Simulation summary

formula & case & method & remark & desorption energy of the etching product [eV] \\
\hline
α-AlF3(11-20) surface & reaction AlH3* → Al vacancy + AlH3(g) at a top Al atom (originally bonded to 5 F), 1.39 nm^2 surface supercell & ωB97M-V//r²SCAN+rVV10 & not checked against measurements; a state may be metastable & 2.91 \\
clean w-ZnO(10-10) & reaction ZnCl2(PMe3)* + 2 H* (on O) → Zn vacancy holding 2 H + ZnCl2(PMe3)(g) at a top Zn atom (originally bonded to 3 O), 1.34 nm^2 surface supercell & ωB97M-V//r²SCAN+rVV10 & not checked against measurements; a state may be metastable & 3.39 \\
fluorinated β-Ga2O3(010), with 11.6 F per nm² & reaction Ga(SCH3)* + 2 F* → Ga vacancy + GaF2(SCH3)(g) at a top Ga atom (originally bonded to 3 F and 2 O), 1.37 nm² cell & ωB97M-V//r²SCAN+rVV10 & not checked against measurements; the surface is metastable, as it has a lower form & 5.48 \\
fluorinated α-Al2O3 (0001) surface with an F coverage of 10.2 nm⁻² & reaction Al(NMe2)3* → Al vacancy + Al(NMe2)3(g) at a top Al atom (originally bonded to 3 F and 3 O), restructured surface, 1.37 nm² supercell & rev-vdW-DF2//r²SCAN+rVV10 & not checked against measurements; a state may be metastable; the starting site has a lower form; the surface has many rebuilt forms, and lower ones may exist & 5.22 \\
adsorbate-free In2O3(111) (bixbyite) & reaction InCl3(CO)* + 3 H* (on O) → In vacancy holding 3 H + InCl3(CO)(g) at a top In atom (originally bonded to 5 O), 1.78 nm^2 surface supercell & rev-vdW-DF2//r²SCAN+rVV10 & not checked against measurements; a state may be metastable; the last uptake includes an O atom's return to its site & 2.07 \\
LaCl3(10-10) facet & reaction La(PMe3)* + 3 Cl* → La vacancy + LaCl3(PMe3)(g) at a top La atom (originally bonded to 8 Cl), 1.96 nm^2 surface supercell & HSE06-D3(BJ)//r²SCAN+rVV10 & not checked against measurements & 5.20 \\
a-HfO2 surface, F surface density 6.7 nm⁻² & reaction Hf(NH3)2* + 4 F* → Hf vacancy + HfF4(NH3)2(g) at a top Hf atom (originally bonded to 5 F and 1 O), 1.19 nm^2 surface supercell & RPBE//r²SCAN+rVV10 & not checked against measurements; a state may be metastable; one patch of a glass that a learned potential made; the surface is metastable, as it has a lower form & 1.55 \\
NiCl2(10-14) & reaction Ni(SMe2)* + 2 Cl* → Ni vacancy + NiCl2(SMe2)(g) at a top Ni atom (originally bonded to 5 Cl), 1.44 nm² cell & r²SCAN+rVV10 & not checked against measurements & 3.35 \\
ZnF2(110) carrying one additional ZnF2 formula unit & reaction Zn(CH3)* + F* → ZnF(CH3)(g) at the added Zn atom (originally bonded to 5 F), 1.65 nm^2 surface supercell & RPBE//r²SCAN+rVV10 & not checked against measurements & 0.74 \\
HfF4(100) facet & reaction HfH4* → Hf vacancy + HfH4(g) at a top Hf atom (originally bonded to 6 F), 1.52 nm^2 surface supercell & rev-vdW-DF2//r²SCAN+rVV10 & not checked against measurements & 3.78 \\
SrF2(111) facet & reaction Sr(py)* + 2 F* → Sr vacancy + SrF2(py)(g) (py = pyridine) at a top Sr atom (originally bonded to 7 F), 1.29 nm^2 surface supercell & ωB97M-V//r²SCAN+rVV10 & not checked against measurements & 6.51 \\
LaF3(0001) facet & reaction La(HCOO)* + 2 F* → La vacancy + LaF2(HCOO)(g) at a top La atom (originally bonded to 9 F), 1.33 nm^2 surface supercell & HSE06-D3(BJ)//r²SCAN+rVV10 & not checked against measurements & 5.71 \\